Relaxed structures from a DFT study of cleavage through a sheet of Pt on Ti sites in the (100) plane of TiN (Fm-3m); 2.79 Pt per nm² or 1 per 4 primitive cells of the plane, neutral cell, cut between atomic planes 2.12 Å apart, with Ti and N outermost on both sides

They can include metastable forms, forms that only their symmetry keeps from distorting, and reference structures, such as a clean host or a free molecule. Many lattices were held, and may come from another functional. Learned potentials proposed many of the starting structures, and made any amorphous part.

A slab (24 N, 1 Pt and 23 Ti atoms), relaxed in r2SCAN with the first 16 atoms held:
48
Lattice="5.9841 0 0 0 5.9841 0 0 0 23.1" pbc="T T F"
Ti 0 0 10.481
Ti 2.992 0 10.481
N 1.496 1.496 10.481
N 4.488 1.496 10.481
Ti 0 2.992 10.481
Ti 2.992 2.992 10.481
N 1.496 4.488 10.481
N 4.488 4.488 10.481
N 0 0 12.597
N 2.992 0 12.597
Ti 1.496 1.496 12.597
Ti 4.488 1.496 12.597
N 0 2.992 12.597
N 2.992 2.992 12.597
Ti 1.496 4.488 12.597
Ti 4.488 4.488 12.597
N 1.496 1.496 6.211
N 4.488 1.496 6.195
N 1.496 4.488 6.195
N 4.488 4.488 6.213
Ti 0.001 0 6.369
Ti 2.992 0 6.369
Ti 0.001 2.991 6.369
Ti 2.992 2.991 6.369
N 0.001 0 8.355
N 2.992 0 8.355
Ti 1.496 1.496 8.394
Ti 4.488 1.496 8.37
N 0.001 2.991 8.355
N 2.992 2.991 8.355
Ti 1.496 4.488 8.37
Ti 4.488 4.488 8.397
N 4.488 4.488 14.568
N 4.488 1.496 14.742
Ti 3.008 3.007 14.713
Ti 5.969 3.007 14.713
N 1.496 4.488 14.742
Ti 3.008 5.968 14.713
Ti 5.969 5.968 14.713
N 1.496 1.496 14.769
Ti 4.488 1.496 16.731
Ti 1.496 4.488 16.731
Ti 1.496 1.496 16.769
N 0.032 0.032 16.904
N 2.96 0.032 16.904
N 0.032 2.959 16.904
N 2.96 2.959 16.904
Pt 4.488 4.488 17.194

A periodic cell of the crystal with a sheet of the guest (PtTi23N24), relaxed in r2SCAN:
{"group": "P4/mmm", "cell": {"a": 5.984, "c": 12.87}, "sites": [["N", "1a", 0, 0, 0], ["N", "1c", 0.5, 0.5, 0], ["N", "2f", 0, 0.5, 0], ["N", "2g", 0, 0, 0.3335], ["N", "2h", 0.5, 0.5, 0.3149], ["N", "4i", 0, 0.5, 0.3345], ["N", "4k", 0.2415, 0.2415, 0.5], ["N", "8r", 0.2494, 0.2494, 0.1651], ["Pt", "1d", 0.5, 0.5, 0.5], ["Ti", "1b", 0, 0, 0.5], ["Ti", "2e", 0, 0.5, 0.5], ["Ti", "2g", 0, 0, 0.166], ["Ti", "2h", 0.5, 0.5, 0.1588], ["Ti", "4i", 0, 0.5, 0.1694], ["Ti", "4j", 0.2496, 0.2496, 0], ["Ti", "8r", 0.2512, 0.2512, 0.3299]]}

A periodic cell of the crystal with a sheet of the guest (24 N, 1 Pt and 23 Ti atoms), relaxed in r2SCAN:
48
Lattice="5.9841 0 0 0 5.9841 0 0 0 12.882" pbc="T T T"
N 4.486 1.471 1.036
N 1.495 4.463 1.036
N 1.494 1.471 1.083
Ti 2.993 2.969 1.111
Ti 5.976 2.973 1.097
Ti 2.989 5.96 1.123
Ti 5.981 5.957 1.111
N 4.494 4.456 1.39
Ti 4.487 1.471 3.2
N 0.006 2.96 3.227
N 2.984 2.96 3.228
Ti 1.494 4.462 3.2
N 0.005 5.966 3.228
N 2.984 5.966 3.229
Ti 1.493 1.472 3.317
Ti 4.488 4.461 3.364
N 1.495 1.47 5.377
N 4.488 1.47 5.387
Ti 0.008 2.957 5.365
Ti 2.982 2.957 5.361
N 1.495 4.462 5.387
N 4.488 4.462 5.379
Ti 0.008 5.968 5.361
Ti 2.982 5.967 5.36
Ti 4.489 4.46 7.439
Ti 1.495 1.471 7.454
N 0.003 2.963 7.5
N 2.989 2.963 7.499
N 0.003 5.96 7.499
N 2.989 5.96 7.498
Ti 4.488 1.469 7.564
Ti 1.496 4.462 7.564
N 4.49 4.46 9.528
N 1.497 1.469 9.61
N 4.489 1.468 9.642
Ti 3.008 2.979 9.646
Ti 5.971 2.978 9.649
N 1.497 4.46 9.642
Ti 3.007 5.943 9.641
Ti 5.97 5.941 9.646
N 0.092 0.055 11.717
N 2.905 0.06 11.716
Ti 4.484 1.465 11.713
N 0.087 2.878 11.719
N 2.91 2.873 11.717
Ti 1.5 4.465 11.713
Ti 1.494 1.471 11.842
Pt 4.462 4.488 12.332
